First-principles data

Crystal & Space group & System & Theory & Remark & Result \\
\hline
amorphous InGaZnO4 with 6.9 OH per nm² & - & band of the Ga-O stretch of OH bonded to Ga (the lower in wavenumber of 2 such; one mode per cell) at the reacting site before the step O-ZrCl3* + H2O → O-ZrCl2(OH)* + HCl (earlier: ZrCl4 binds at O-H and loses Cl as HCl), 1.2 nm² cell & r2SCAN+rVV10 & such values missed their lab check in r2SCAN+rVV10; one small patch, and a learned potential made the glass; other bonds also changed, which the equation doesn't show & ω$_{harm}$ 637 1/cm \\
indium-doped ZrO$_2$ in the polar Pca2_1 phase, In on 6.25% of cation sites with compensating V_O on 1.56% of O sites & - & (001) film at +2% biaxial strain, one quasi-random Zr30In2O63 cell, uniform polarization reversal with oxygen crossing the cation planes, through Pbcm & r2SCAN+rVV10 & not checked against measurements & ferroelectric switching energy barrier 151.6 meV per formula unit; ΔE between final and initial polarization states, E$_{final}$ − E$_{initial}$, with dopants kept on their original sites 11.7 meV per formula unit; switched charge density along c divided by two (P$_s$) 69.9 μC/cm2 \\
(2×1)-O phase on Mo(110), with half a monolayer of O in threefold hollow sites & - & one impact of a neutral 50 eV Ar atom, incident along the normal, aimed at a point 0.1 Å from the highest atom, which is O, on a line that passes 0.10 Å from O 1.1 Å above the top and 1.65 Å from Mo at the top, slab at 0 K & r2SCAN molecular dynamics & not checked against measurements; one trajectory, not a mean & reflected Ar kinetic energy 1.64 eV; retained energy fraction of reflected Ar 3.3 %; angle of emergence of the backscattered Ar from the normal 12 degrees; θ$_{scat}$ of reflected Ar (measured from the incident direction) 168 degrees \\
a-InGaZnO (In:Ga:Zn = 2:1:2) & - & O atom (bonded to 2 Ga and 2 Zn; to 1 In, 1 Ga and 2 Zn without the defect; 2.49 Å from the defect) at an O vacancy (charge 0; the missing O was bonded to 2 Ga and 1 Zn; nearest metals Ga at 1.3 Å, Zn at 1.9 Å, Ga at 2.7 Å, Zn at 2.8 Å and In at 3.4 Å) & HSE06 on r2SCAN geometries & such values missed their lab check; a learned potential made the glass; includes a lasting rearrangement of the glass & NQCC C_Q for ¹⁷O 3.75 MHz \\
amorphous Ga-Zn-O with Ga:Zn = 5:1 & - & O atom (of a hydroxyl; neighbours Ga at 1.87 Å (which has 4 O), Zn at 2.01 Å (4 O), Zn at 2.19 Å (5 O); H at 1.027 Å; 1.03 Å from the defect) at interstitial H (charge -1; as a hydroxyl; nearest metals Ga at 2.4 Å, Zn at 2.5 Å, Zn at 2.5 Å, Ga at 2.6 Å and Ga at 2.7 Å) & r2SCAN ΔSCF & a learned potential made the glass; metals trap two of the electrons; includes a lasting rearrangement of the glass; without the cell's charged background, about 0.2 eV higher per unit of positive charge & O 1s core-level binding energy shift relative to the O average in the defect-free film 1.02 eV \\
HfZrO$_4$ & Pc & $\mathrm{V_{O}}$-$\mathrm{Y_{Hf}}$ pair, an ordered alloy, in its lowest form at each charge & HSE06 & its two charges lie on unlike sites or axes; not checked against measurements & acceptor level (0/-1) above E$_v$ 4.33 eV; dε(0/-1)/dP, referenced to the VBM 4 meV/GPa; shift per unit pressure of the (0/-1) trap depth measured from the conduction band edge, E$_C$ − E$_T$ 7 meV/GPa \\
amorphous In-Ga-Zn oxide (In:Ga:Zn = 4:1:1) & - & O atom (bonded to 1 In and 2 Zn; 3.32 Å from the defect) at interstitial H (charge +1; as a hydroxyl; nearest metals Ga at 2.7 Å, Ga at 2.7 Å, In at 2.8 Å, In at 2.8 Å and In at 3.0 Å) & HSE06 on r2SCAN geometries & such values missed their lab check; a learned potential made the glass & NQCC C_Q for ¹⁷O 5.75 MHz \\
amorphous Ga-Zn oxide (Ga:Zn = 1:2) & - & Zn atom (bonded to 4 O; 3.21 Å from the defect) at an O vacancy holding one H (charge -1; as H on metal; the missing O was bonded to 1 Ga and 3 Zn; nearest metals Zn at 1.8 Å, Zn at 1.9 Å, Zn at 1.9 Å, Ga at 2.3 Å and Zn at 3.2 Å) & r2SCAN & not checked against measurements; a learned potential made the glass; metals trap two of the electrons, and in HSE06 such forms are almost never as stable as charge +1; without the cell's charged background, about 0.2 eV higher per unit of positive charge; with the core hole its sign may differ & ΔE$_B$(Zn 1s, initial state) with respect to the pristine-film Zn average 0.35 eV; ΔE$_B$(Zn 1s, initial state) with respect to the same site in the defect-free cell 0.01 eV \\
amorphous SiO$_2$ with a free OH density of 1.4 nm⁻² & - & etch step (*O)3Si(OH) + HF(g) + H2O(g) → (*O)2SiF(OH) + *OH + H2O(g) (HF breaking the Si-O back bond, with H2O as the proton's relay), at the Si that starts bonded to O at 1.62, O at 1.64, O at 1.64 and O at 1.66 Å, whose 1.66 Å bond breaks, 1.45 nm² cell & RPBE//r2SCAN+rVV10 & r2SCAN+rVV10 missed its lab check on barriers; a lower path may exist; one patch of a glass that a learned potential made; one site of one small amorphous model; the saddle covers only part of the step; the surface is metastable, as it has a lower form & energy barrier from the adsorbed reactants to the transition state 1.10 eV; transition state energy E$_{TS}$ referenced to the free reactants 0.60 eV; transition-state energy relative to the adsorbed products 2.50 eV; largest forward energy span between any two states of the reaction profile, including desorption 1.10 eV \\
amorphous In-Ga-O with In:Ga = 1:1 & - & O atom (of a hydroxyl; neighbours Ga at 2.06 Å (which has 5 O), In at 2.24 Å (4 O), In at 2.30 Å (5 O); H at 0.977 Å; 0.98 Å from the defect) at interstitial H (charge -1; as a hydroxyl; nearest metals Ga at 2.6 Å, In at 2.7 Å, In at 2.9 Å, In at 2.9 Å and Ga at 2.9 Å) & LAK on r2SCAN geometries & such values missed their lab check; a learned potential made the glass; metals trap two of the electrons, and in HSE06 such forms are almost never as stable as charge +1 & NQCC C_Q for ¹⁷O -6.54 MHz; η (EFG) 0.17 \\
gaseous IrO2H2 & - & name: dihydridodioxoiridium & G0W0@ωB97X-D3(BJ)//ωB97X-D3(BJ) & not checked against measurements & ionisation energy of occupied level 13, counted from the highest, degenerate levels grouped 15.8 eV; ionisation energy of occupied level 14, counted from the highest, degenerate levels grouped 15.9 eV; ionisation energy of occupied level 15, counted from the highest, degenerate levels grouped 16.4 eV; ionisation energy of occupied level 16, counted from the highest, degenerate levels grouped 28.6 eV; ionisation energy of occupied level 17, counted from the highest, degenerate levels grouped 29.5 eV; ionisation energy of occupied level 18, counted from the highest, degenerate levels grouped 30.3 eV \\
SiO$_2$/4H-SiC(11-20) system with nitrogen incorporation & - & N atom (bonded to 3 Si at 1.73 to 1.75 Å; 4.4 Å from the defect's centre; 1.0 Å into the 4H-SiC from the interface) at interstitial H (charge -1; 2.4 Å into the amorphous SiO2 from the interface) in a stack & r2SCAN ΔSCF on HSE06 geometries & atoms' shifts narrowly missed their lab check; one small model of the interface & N 1s BE (vs. 4H-SiC VBM, calibrated to one measured line) 395.91 eV \\
the transition state in the aqueous oxidation of the Si-Si bond of Si(OH)3-SiH2BH3⁻ (a cluster model of boron-doped silicon) by H2O2 & - & 3 further explicit waters, etchant at 1 mol/L, one-step oxidation; at this point: 2 Si-O bonds form, Si-Si breaks, O-O breaks and 3 H transfers & B3LYP-D4/C-PCM & - & internuclear distance of the scissile Si–Si bond to the leaving group 2.432 Å; magnitude of the unstable-mode frequency 449 1/cm; length of the forming Si–O bond 1.799 Å; entering group–reaction centre–leaving group angle 79 degrees \\
CH3NCCH2 adsorbed on Al-terminated Ni2Al3(10-11) & - & - & optB88-vdW//rev-vdW-DF2 & the same calculation in rev-vdW-DF2 missed its lab check & adsorption energy, with more negative values meaning stronger binding -3.29 eV; formation energy relative to CH$_4$(g), NH$_3$(g) and H$_2$(g) 1.74 eV \\
aminated monoclinic HfO$_2$(001) with 3.8 bridging NH$_2$ and 3.8 bridging OH per nm² & - & band of the O-H stretch of hydrogen-bonded OH bonded to two Hf (3 modes per cell) at the reacting site before the step N-H* + MoO2Cl2 → N-MoO2Cl* + HCl, 1.1 nm² cell & rev-vdW-DF2 & not checked against measurements & absolute IR intensity A per cell (E-field perpendicular to the surface) 3.7 km/mol \\
β-Si$_3$N$_4$(0001) slab capped with 6.0 NH$_2$/nm² and 6.0 NH/nm² & - & etch step (*N)SiF3 + PF3(g) → *N(PF2) + SiF4(g) (PF3 breaking the last Si-N back bond; once the site has reacted with 2 HF), 1.50 nm² cell & r2SCAN+rVV10 & - & change in perpendicular dipole moment per cell from the starting surface to the end of the step (positive towards the vacuum, any evolved gas removed) 0.08 e Å \\
Hf & P63/mmc & Cl migration by the interstitial mechanism, at the highest saddle for diffusion in three dimensions, Cl next to 6 Hf & r2SCAN & - & Cl Bader charge -1.19 e; Cl Bader volume 17.8 Å³ \\
shorted capacitor of wurtzite Al0.67Sc0.33N (0001) on Pt(111) and under Hf-ended HfN(111) & - & 8 cation planes thick, ordered alloy with zigzag chains of the rarer cation, fcc Pt and rock-salt HfN strained to fit the film, abrupt single-domain model, polarized toward the top interface & r2SCAN+rVV10 & not checked against measurements & polarization along the film normal for the mid-film geometry at zero electric field, with respect to the layered hexagonal structure 97.3 μC/cm2; D at the film center 93.5 μC/cm2; out-of-plane strain ε$_{zz}$ in the middle of the film (vs. bulk at the same in-plane lattice constants) -0.9 %; mean bulk cation–anion polar displacement along the out-of-plane direction 0.50 Å \\
oxidative attack of aqueous HO$_2$⁻ on the Si–Ge bond of the Si(GeH$_3$)(OH)$_2$–GeH$_3$ cluster model of SiGe & - & 2 further explicit waters, etchant at 1 mol/L, multistep oxidation & ωB97M-V/SMD//B3LYP-D4 & this method missed its lab check; rough, as its top isn't a saddle; ωB97M-V's barriers for Ge and SiGe are far above those from measured etch rates & Gibbs energy of activation at 25 °C taken as the largest increase from the reactants or any preceding minimum 29.7 kJ mol⁻¹; log10 k (Eyring, per bond, k in s⁻¹, 25 °C, 1 M etchant) 7.6; common logarithm of the per-bond second-order rate constant k$_2$ in L mol⁻¹ s⁻¹ (Eyring theory, 25 °C, infinite dilution) 8.4 \\
amorphous In-Ga-Zn oxide (In:Ga:Zn = 5:1:6) & - & O atom (of a hydroxyl; neighbours In at 2.14 Å (which has 6 O), In at 2.40 Å (5 O); H at 0.988 Å; 0.99 Å from the defect) at an O vacancy holding two H (charge +2; as one H on metal and a hydroxyl; the missing O was bonded to 2 In and 1 Ga; nearest metals Ga at 1.8 Å, In at 2.3 Å, In at 2.4 Å, Zn at 3.4 Å and Zn at 3.7 Å) & r2SCAN & not checked against measurements; a learned potential made the glass; without the cell's charged background, about 0.2 eV higher per unit of positive charge; with the core hole its sign may differ & ΔE$_B$(O 1s, initial state) with respect to the pristine-film O average 0.33 eV; ΔE$_B$(O 1s, initial state) with respect to the same site in the defect-free cell 0.26 eV \\
amorphous In-Zn-O with In:Zn = 1:3 & - & Zn atom (bonded to 4 O; 3.75 Å from the defect) at an O vacancy (charge +2; the missing O was bonded to 4 Zn; nearest metals Zn at 1.5 Å, Zn at 1.9 Å, Zn at 2.8 Å, Zn at 2.9 Å and Zn at 3.0 Å) & HSE06 on r2SCAN geometries & such values missed their lab check; a learned potential made the glass; includes a lasting rearrangement of the glass & nuclear quadrupole coupling constant C_Q of ⁶⁷Zn -14.4 MHz \\
single cobalt atom on the (100) face of niobium & - & - & transition-state theory on RPBE with r2SCAN+rVV10's prefactor & the same calculation in r2SCAN+rVV10 missed its lab check on barriers; the prefactor is assumed, and may be tenfold off & per-path rate constant for adatom exchange with a surface atom at 25 °C 1.1e-11 s⁻¹; per-path rate constant for adatom exchange with a surface atom at 100 °C 5.8e-07 s⁻¹; per-path rate constant for adatom exchange with a surface atom at 250 °C 0.14 s⁻¹; per-path rate constant for adatom exchange with a surface atom at 400 °C 130 s⁻¹ \\
corundum (Al$_2$O$_3$) & - & $\mathrm{V_{Al}}$-$\mathrm{Si_{Al}}$ pair, charge -1, spin 1/2, about C1 symmetry, nucleus: Si with 6 O at 1.75 to 1.88 Å, part of the defect, 7.92 Å from the atom with the most spin & r2SCAN on HSE06 geometries & - & net spin within the atom's Voronoi cell 0.000 electrons \\
a-InGaZnO (In:Ga:Zn = 1:1:4) & - & O atom (neighbours Zn at 1.92 Å (which has 4 O), Zn at 1.97 Å (4 O), Zn at 2.03 Å (3 O), Zn at 2.04 Å (4 O); 3.44 Å from the defect) at an O vacancy (charge 0; the missing O was bonded to 4 Zn; nearest metals Zn at 1.6 Å, Zn at 1.9 Å, Zn at 1.9 Å, Zn at 3.0 Å and In at 3.6 Å) & LAK ΔSCF on r2SCAN geometries & not checked against measurements; a learned potential made the glass & O 1s core-level binding energy shift relative to the O average in the defect-free film 0.16 eV \\